Compound & Symmetry & Theory & Result & observed \\
\hline
MgLiBN2 & I-4m2, no. 119 & DFT (r2SCAN) & D_calc 1.85 g/cm3; energy relative to the most stable decomposition products -17 meV/atom; cohesive energy (E_coh) 4.89 eV/atom & MgLiBN2 (tetragonal): density = 1.81 g/cm³ (X-ray density) \\
Hg2Lu & P6/mmm, no. 191 & DFT (r2SCAN) & D_calc 14.00 g/cm3; energy relative to the most stable decomposition products 15 meV/atom; cohesive energy (E_coh) 2.12 eV/atom; N(EF) 0.50 per eV per atom & - \\
SnGaBaH & P3m1, no. 156 & hybrid DFT (HSE06) & computed direct band gap 0.88 eV & - \\
LiZnVO4 (lithium zinc vanadate) & P2_1, no. 4 & G₀W₀@r2SCAN & G0W0-corrected r2SCAN minimum direct band gap 5.98 eV; ΔEg (direct minus fundamental, G0W0 from r²SCAN) 0.11 eV & - \\
CsTaP2O8 & P2_1/m, no. 11 & DFT (r2SCAN) & E_f -2.7 eV/atom & - \\
Y2Ti2O7 & P21 & DFT (r2SCAN) & D_calc 4.98 g/cm3; cohesive energy (E_coh) 7.06 eV/atom & Y2Ti2O7 (Fd-3m): density = 5030 kg/m³, or 5.03 g/cm³ \\
Y3GaN & Pm-3m & DFT (r2SCAN) & minimum over directions of the r2SCAN phonon-limited resistivity ρ at 300 K 27.16 μΩ cm; ρ_max/ρ_min over crystal directions in r2SCAN 1; phonon contribution to the resistivity at 77 K (Ziman formula, r2SCAN meta-GGA) 3.89 μΩ cm; r2SCAN phonon-limited TCR at 300 K 0.383 % per K; r2SCAN Drude scattering time τ at 300 K 17.1 fs; unscreened plasma frequency ωp from the r²SCAN functional 3.25 eV & - \\
LaBiGeO5 & Cc & hybrid DFT (HSE06) & computed electronic band gap 3.4 eV & - \\